Simulation summary

Q: What does rev-vdW-DF2 give for the reaction Hf(MeCp)N* → HfN* + (MeCp)* on Hf/N-terminated HfN(100) (remark: this method missed its lab check; DFT didn't follow the whole path)?
A: The transition-state energy relative to the adsorbed reactant is 1.03 eV.

Task: estimate the RPBE//rev-vdW-DF2 result for (chd)Ir* -> Ir* + chd* on iridium(100) (chd: 1,3-cyclohexadiene) (remark: the barrier may be too low, as DFT didn't follow the whole path; the saddle is mainly another motion than the bond's breaking).
Answer: transition-state energy relative to the adsorbed reactant 1.69 eV

Q: What does RPBE//rev-vdW-DF2 give for MoF₅* → MoF₄* + F* on Mo(110) already carrying 10.7 × 10¹⁴ H adatoms/cm² (1.12 nm² cell) (remark: an adsorbed state may be short-lived)?
A: The transition-state energy relative to the adsorbed reactant is 0.08 eV.

Q: What does rev-vdW-DF2 give for the reaction Rh(acac)(CO)₂* → Rh(acac)(CO)* + CO* on Rh(100) (acac: acetylacetonate) (remark: this method missed its lab check)?
A: The transition-state energy relative to the adsorbed reactant is 0.23 eV and the Ea,app (from the gas-phase reactant) is -3.86 eV.

Q: What does RPBE//rev-vdW-DF2 give for HCHO* → HCO* + H* on Ru(0001) already carrying 11.8 × 10¹⁴ F adatoms/cm² (1.02 nm² cell) (remark: the barrier may be far too high, as the path may not begin at the reactant's lowest pose; the top lies below the separated reactants or products)?
A: The transition-state energy relative to the adsorbed reactant is 1.11 eV, the Ea of the reverse step, with the products adsorbed apart as the reference is -0.04 eV and the transition-state destabilisation relative to the clean surface, both energies referenced to the gas (positive = less stable) is 1.13 eV.

Task: estimate the r2SCAN+rVV10//rev-vdW-DF2 result for the surface reaction CH₃CHCH₂N(CH₃)CH₃_ads → CH₃N(CH₃)CH₂CHCH₂_ads + H_ads on NiSi(010) terminated by both Ni and Si atoms (axis convention b < a < c) (remark: the same calculation in rev-vdW-DF2 missed its lab check).
Answer: transition-state energy relative to the adsorbed reactant 1.62 eV

Q: What does RPBE//rev-vdW-DF2 give for the reaction AlHCl2* → AlCl2* + H* on Al-terminated NiAl(100)?
A: The transition-state energy relative to the adsorbed reactant is 0.25 eV and the Ea,app (from the gas-phase reactant) is -1.54 eV.

Task: estimate the rev-vdW-DF2 result for the elementary step AlCl₂I* → AlClI* + Cl* on D0₂₃-type ZrAl₃(110) with Al termination (remark: this method missed its lab check).
Answer: transition-state energy relative to the adsorbed reactant 0.10 eV and Ea,app (from the gas-phase reactant) -2.27 eV

Q: What does optB88-vdW//rev-vdW-DF2 give for N(CH₃)₃(ads) → CH₃N(CH₂)CH₃(ads) + H(ads) on Al/Cu-terminated η2-CuAl(001) in the b < c < a axis setting (remark: the same calculation in rev-vdW-DF2 missed its lab check)?
A: The transition-state energy relative to the adsorbed reactant is 1.54 eV and the Ea,app (from the gas-phase reactant) is 0.22 eV.

Q: What does r2SCAN+rVV10//rev-vdW-DF2 give for the reaction cyclo[C(CH3)CH(SiI2)CHCHCH]* → (MeCp)* + SiI2* on Sc/Si-terminated ScSi(010) (axes c < a < b) (remark: the same calculation in rev-vdW-DF2 missed its lab check; a reactant or product has no intact minimum)?
A: The transition-state energy relative to the adsorbed reactant is 0.37 eV.

Task: estimate the rev-vdW-DF2 result for hydrogen transfer to the surface (SiHCl₃* → SiCl₃* + H*) on Si-terminated C54-TiSi₂(111) with an initial F adatom density of 13.2 nm⁻² (1.36 nm² cell) (remark: this method missed its lab check on clean surfaces' barriers; the surface itself rearranges; the layer rearranges into a lower form than its reference; the barrier may be too high, as the path starts above the reactants' lowest state; counts from the reactant's rearranged layer; the top may be too high, as its layer is in a higher form than the reactant's; the search may have missed a lower arrangement of the layer; may include a further rebuilding of the surface; the layer is metastable).
Answer: transition-state energy relative to the adsorbed reactant 2.20 eV

Q: What does optB88-vdW//rev-vdW-DF2 give for the reaction SiCl3CH3* → SiCl2CH3* + Cl* on Co/Si-terminated CoSi2(110) (remark: the same calculation in rev-vdW-DF2 missed its lab check)?
A: The transition-state energy relative to the adsorbed reactant is 0.67 eV and the Ea,app (from the gas-phase reactant) is 0.08 eV.

Task: estimate the RPBE//rev-vdW-DF2 result for the bond scission of adsorbed CH₃CHOH that gives CH₃CHO* and H* on platinum (111) (remark: the top lies below the separated reactants or products).
Answer: transition-state energy relative to the adsorbed reactant 0.49 eV

Q: What does rev-vdW-DF2 give for Ru(CO)₅(a) → Ru(CO)₄(a) + CO(a) on Al-terminated RuAl(100) with 6.2 adsorbed CO per nm² (1.61 nm² cell) (remark: this method missed its lab check on clean surfaces' barriers)?
A: The transition-state energy relative to the adsorbed reactant is 0.32 eV and the transition-state destabilisation relative to the clean surface, both energies referenced to the gas (positive = less stable) is 0.03 eV.

Task: estimate the rev-vdW-DF2 result for the splitting of surface-bound Ti(CH₃)Cl₃ into adsorbed Ti(CH₂)Cl₃ and one hydrogen adatom on the aluminum-terminated (110) face of Al₃Ti precovered with 10.0 chlorine atoms per square nanometer (1.4 nm² cell) (remark: this method missed its lab check on clean surfaces' barriers; the surface itself rearranges; an adsorbed state may be short-lived; the layer has a lower arrangement that the search missed; the layer rearranges into a higher form than its reference, and a lower one may exist; may include a further rebuilding of the surface; a lower path may have been missed).
Answer: transition-state energy relative to the adsorbed reactant 2.24 eV

Task: estimate the optB88-vdW//rev-vdW-DF2 result for the reaction SiH2I2* → SiHI2* + H* on Si-terminated MnP-type RhSi(011) (axes b < a < c) precovered with 4.4 PF3 per nm² (1.58 nm² cell) (remark: the same calculation in rev-vdW-DF2 missed its lab check on clean surfaces' barriers).
Answer: transition-state energy relative to the adsorbed reactant 0.90 eV, Ea of the reverse step, with the products adsorbed apart as the reference 0.99 eV and Ea,app (from the gas-phase reactant) 0.37 eV

Q: What does r2SCAN+rVV10//rev-vdW-DF2 give for the reaction Al(N(CH3)2)2(Me-amd)* → Al(N(CH3)2)2* + Me-amd* on Al/Cu-terminated θ-CuAl2(101) (Me-amd: N,N'-dimethylacetamidinate) (remark: the same calculation in rev-vdW-DF2 missed its lab check; the surface itself rearranges)?
A: The transition-state energy relative to the adsorbed reactant is 0.64 eV and the Ea,app (from the gas-phase reactant) is -1.91 eV.

Task: estimate the r2SCAN+rVV10//rev-vdW-DF2 result for the surface reaction WO₂(ad) → WO(ad) + O(ad) on the Si termination of tetragonal WSi₂(112) in the presence of preadsorbed Si (16.9 atoms per nm²) (1.24 nm² cell) (remark: the same calculation in rev-vdW-DF2 missed its lab check on clean surfaces' barriers; the surface itself rearranges; an adsorbed state may be short-lived; the layer has a lower arrangement that the search missed).
Answer: transition-state energy relative to the adsorbed reactant 0.04 eV